formula; system; method; result
sixth intermediate in the aqueous cleavage of the Si-N bond of Si(NHSiH3)(NH2)2-NH2 (a cluster model of silicon nitride) by HF with HCl; "3 further explicit waters, etchant at 1 mol/L, its parts already together, associative path; at this point: adduct"; ωB97M-V/SMD//B3LYP-D4; "Si-N Wiberg bond order (bond to the leaving group) 0.44; intrinsic atomic orbital charge on the central Si 1.78 e; intrinsic atomic orbital charge on the leaving N -0.76 e"
first-formed intermediate of the etch step in which aqueous OH⁻ breaks the Si-N linkage of the silicon nitride model compound SiF3-NHSi(NH2)3; "3 further explicit waters, etchant at 1 mol/L, associative path; at this point: adduct"; ωB97M-V/SMD//B3LYP-D4; "Si-N Wiberg bond order (bond to the leaving group) 0.76; intrinsic atomic orbital charge on the central Si 1.95 e; intrinsic atomic orbital charge on the leaving N -1.20 e; Si-O Wiberg bond order (new bond) 0.68"
the first transition state in the aqueous cleavage of the Si-N bond of Si(OH)3-NHSi(OH)3 (a cluster model of silicon nitride) by H3PO4 with H3O⁺; "3 further explicit waters, etchant at 1 mol/L, its parts already together, associative path; at this point: Si-O forms"; ωB97M-V/SMD//B3LYP-D4; "Si-N Wiberg bond order (bond to the leaving group) 0.56; intrinsic atomic orbital charge on the central Si 1.91 e; intrinsic atomic orbital charge on the leaving N -0.97 e; Si-O Wiberg bond order (forming bond) 0.08"
fourth transition state in the aqueous cleavage of the Si-N bond of SiF3-NHCH3 (a cluster model of SiCN) by water (helped by H3PO4); "3 further explicit waters, etchant at 1 mol/L, associative path; at this point: Si-O breaks and H transfer"; ωB97M-V/SMD//B3LYP-D4; "Si-N Wiberg bond order (bond to the leaving group) 0.47; intrinsic atomic orbital charge on the central Si 1.98 e; intrinsic atomic orbital charge on the leaving N -0.62 e"
TS3 of the aqueous Si(OH)3-NHSi(NH2)3 + H2O reaction assisted by H3PO4 (Si–N cleavage, cluster model of SiN_x); "3 further explicit waters, etchant at 1 mol/L, associative path; at this point: H transfer"; ωB97M-V/SMD//B3LYP-D4; "Si-N Wiberg bond order (bond to the leaving group) 0.58; intrinsic atomic orbital charge on the central Si 1.84 e; intrinsic atomic orbital charge on the leaving N -1.10 e"
second intermediate in the aqueous cleavage of the Si-N bond of Si(NH2)F2-N(SiH3)2 (a cluster model of silicon nitride) by HF with HCl; "3 further explicit waters, etchant at 1 mol/L, its parts already together, associative path; at this point: adduct"; ωB97M-V/SMD//B3LYP-D4; "Si-N Wiberg bond order (bond to the leaving group) 0.65; intrinsic atomic orbital charge on the central Si 1.89 e; intrinsic atomic orbital charge on the leaving N -1.33 e; Si-O Wiberg bond order (new bond) 0.37"
second intermediate in the aqueous cleavage of the Si-N bond of Si(NH2)2-NH in the ring Si(NH2)2NH(SiH2NH)3 (a cluster model of silicon nitride) by HF with H3O⁺; "3 further explicit waters, etchant at 1 mol/L, its parts already together, associative path; at this point: adduct"; ωB97M-V/SMD//B3LYP-D4; "Si-N Wiberg bond order (bond to the leaving group) 0.71; intrinsic atomic orbital charge on the central Si 1.74 e; intrinsic atomic orbital charge on the leaving N -1.18 e; Si-O Wiberg bond order (new bond) 0.75"
the first transition state in the aqueous cleavage of the Si-N bond of SiF3-NHBH2 (a cluster model of SiBN) by OH⁻; "3 further explicit waters, etchant at 1 mol/L, associative path; at this point: Si-O forms and H transfer"; ωB97M-V/SMD//B3LYP-D4; "Si-N Wiberg bond order (bond to the leaving group) 0.78; intrinsic atomic orbital charge on the central Si 2.07 e; intrinsic atomic orbital charge on the leaving N -1.02 e; Si-O Wiberg bond order (forming bond) 0.08"
first saddle point along the reaction coordinate for Si–N cleavage by HF2⁻ in water (SiCN modeled as a Si(OH)3-N(CH3)SiH3 cluster); "3 further explicit waters, etchant at 1 mol/L, associative path; at this point: Si-F forms"; ωB97M-V/SMD//B3LYP-D4; "Si-N Wiberg bond order (bond to the leaving group) 0.49; intrinsic atomic orbital charge on the central Si 1.87 e; intrinsic atomic orbital charge on the leaving N -0.81 e; Si-F Wiberg bond order (forming bond) 0.17"
TS4 for the aqueous cleavage of the Si-N bond in the Si(NH2)F2-N(SiH3)2 cluster model of silicon nitride by H2F3⁻; "3 further explicit waters, etchant at 1 mol/L, associative path; at this point: 2 H transfers"; ωB97M-V/SMD//B3LYP-D4; "Si-N Wiberg bond order (bond to the leaving group) 0.54; intrinsic atomic orbital charge on the central Si 1.92 e; intrinsic atomic orbital charge on the leaving N -1.21 e"
second transition state in the aqueous cleavage of the Si-N bond of Si(NH2)F2-N(SiH3)2 (a cluster model of silicon nitride) by HO2⁻ (keeping its O-O bond); "3 further explicit waters, etchant at 1 mol/L, associative path; at this point: 2 H transfers"; ωB97M-V/SMD//B3LYP-D4; "Si-N Wiberg bond order (bond to the leaving group) 0.75; intrinsic atomic orbital charge on the central Si 1.89 e; intrinsic atomic orbital charge on the leaving N -1.32 e"
second transition state in the aqueous cleavage of the Si-N bond of Si(NH2)2-NH in the ring Si(NH2)2NH(SiH2NH)3 (a cluster model of silicon nitride) by water; "3 further explicit waters, in pure water, associative path; at this point: H transfer"; ωB97M-V/SMD//B3LYP-D4; "Si-N Wiberg bond order (bond to the leaving group) 0.52; intrinsic atomic orbital charge on the central Si 1.73 e; intrinsic atomic orbital charge on the leaving N -1.04 e"
fifth transition state in the aqueous cleavage of the Si-N bond of Si(CH3)(NH2)2-NHSiH3 (a cluster model of SiCN) by HF2⁻ with NH4⁺; "3 further explicit waters, etchant at 1 mol/L, its parts already together, associative path; at this point: H transfer"; ωB97M-V/SMD//B3LYP-D4; "Si-N Wiberg bond order (bond to the leaving group) 0.41; intrinsic atomic orbital charge on the central Si 1.74 e; intrinsic atomic orbital charge on the leaving N -0.92 e"
fourth transition state in the aqueous cleavage of the Si-N bond of Si(NH2)F2-NHSiH3 (a cluster model of silicon nitride) by HF with HCl; "3 further explicit waters, etchant at 1 mol/L, its parts already together, associative path; at this point: Si-N breaks and H transfer"; ωB97M-V/SMD//B3LYP-D4; "Si-N Wiberg bond order (bond to the leaving group) 0.05; intrinsic atomic orbital charge on the central Si 2.01 e; intrinsic atomic orbital charge on the leaving N -1.02 e"
fourth transition state in the aqueous cleavage of the Si-N bond of SiF3-N(SiH3)2 (a cluster model of silicon nitride) by F⁻; "4 further explicit waters, etchant at 1 mol/L, associative path; at this point: Si-N breaks"; ωB97M-V/SMD//B3LYP-D4; "Si-N Wiberg bond order (bond to the leaving group) 0.11; intrinsic atomic orbital charge on the central Si 2.01 e; intrinsic atomic orbital charge on the leaving N -1.15 e"
SiF3-NHSi(CH3)3 cluster model of SiCN in the second intermediate state of silicon–nitrogen bond scission by HF2⁻ in water; "3 further explicit waters, etchant at 1 mol/L, associative path; at this point: adduct"; ωB97M-V/SMD//B3LYP-D4; "Si-N Wiberg bond order (bond to the leaving group) 0.59; intrinsic atomic orbital charge on the central Si 2.04 e; intrinsic atomic orbital charge on the leaving N -0.98 e"
Si(OH)2F-NHSiH3 (silicon nitride cluster model) + H2O at the first intermediate of NH3-assisted Si-N cleavage in aqueous solution; "3 further explicit waters, etchant at 1 mol/L, associative path; at this point: adduct"; ωB97M-V/SMD//B3LYP-D4; "Si-N Wiberg bond order (bond to the leaving group) 0.75; intrinsic atomic orbital charge on the central Si 1.86 e; intrinsic atomic orbital charge on the leaving N -1.19 e"
fourth intermediate in the aqueous cleavage of the Si-N bond of Si(SiH3)2(NH2)-NHSiH3 (a cluster model of silicon-rich nitride) by HF2⁻; "3 further explicit waters, etchant at 1 mol/L, associative path; at this point: adduct"; ωB97M-V/SMD//B3LYP-D4; "Si-N Wiberg bond order (bond to the leaving group) 0.35; intrinsic atomic orbital charge on the central Si 1.21 e; intrinsic atomic orbital charge on the leaving N -0.91 e"
reaction intermediate of Si-N bond cleavage by OH⁻ ions in water for SiF3-NHSiH3, a molecular cluster model of silicon nitride; "no further explicit waters, etchant at 1 mol/L, associative path; at this point: adduct"; ωB97M-V/SMD//B3LYP-D4; "Si-N Wiberg bond order (bond to the leaving group) 0.75; intrinsic atomic orbital charge on the central Si 1.95 e; intrinsic atomic orbital charge on the leaving N -1.20 e; Si-O Wiberg bond order (new bond) 0.70"
the second transition state in the aqueous cleavage of the Si-N bond of Si(NH2)(OH)2-N(SiH3)2 (a cluster model of silicon nitride) by HF2⁻ with NH4⁺; "3 further explicit waters, etchant at 1 mol/L, its parts already together, associative path; at this point: Si-F forms"; ωB97M-V/SMD//B3LYP-D4; "Si-N Wiberg bond order (bond to the leaving group) 0.63; intrinsic atomic orbital charge on the central Si 1.83 e; intrinsic atomic orbital charge on the leaving N -1.34 e; Si-F Wiberg bond order (forming bond) 0.14"